Simulation summary

According to WC, a 2D sheet of Fe$_{8}$S$_{4}$Te$_{3}$Se (remark: doubtful: the cell and its end members may not have kept one structure) has an alloy formation energy referenced to the corresponding Fe$_{2}$SSe and Fe$_{2}$STe sheets of -0.29 meV atom⁻¹. At the DFT (PBE) level, Co$_{3}$Cu in P-6m2, no. 187 shows an elastic tensor component C$_{13}$ of 99.32 GPa, an elastic tensor component C$_{33}$ of 323.4 GPa, an elastic tensor component C$_{44}$ of 65.53 GPa and a maximum local spin moment of 1.627 μB. At the DFT (PBEsol) level, a neutral H interstitial in rock-salt YAs in Fm-3m (32-atom cell) shows a greatest distance moved by any host atom of 0.092 Å. At the DFT (PBEsol) level, TaNbRu2 in P4/mmm (under -0.8% of biaxial strain in the (001) plane) shows a lattice parameter a of 3.007 Å and a c of 6.838 Å. According to DFT (PBE), the cristobalite-type GeO$_{2}$ (0 0 1) surface in P4$_{1}$2$_{1}$2, no. 92 (5.5 Å film) has an E$_{vac}$ − E$_{CBM}$ of 6.1 eV. At the PET-OMat-S (machine-learned potential) level, the Ti$_\text{V}$ defect in VMo$_{3}$N$_{4}$ in P-3m1, no. 164 (1 in 4) shows a substitutional energy of -0.9 eV. According to revPBE, the (110) surface of cubic BAs in F-43m (5.1 Å film) (remark: doubtful: it includes the strain energy of another functional's geometry) has a surface energy σ of 1.3 J m-2. According to DFT (PBE), the W$_{6}$C$_{5}$ (0 1 0) surface in C2/m, no. 12 (9.1 Å film) has a surface energy σ of 2.8 J m-2.